We ran rev-vdW-DF2 on SiCl2CH3 adsorbed on the (010) surface of ScSi with mixed Sc/Si termination (lattice parameters c < a < b) (remark: the program warned about an electronic state; some starts fell apart, so it may be short-lived) and found that its d(Si_ads–Sc_surf), shortest is 2.77 angstrom, its d(Cl_ads–Sc_surf), shortest is 2.65 angstrom, its r(C–H) within the adsorbate is 1.10 angstrom, its r(C–Si) within the adsorbate is 1.90 angstrom and its r_max(Si–Cl), adsorbate-internal bonds is 2.31 angstrom.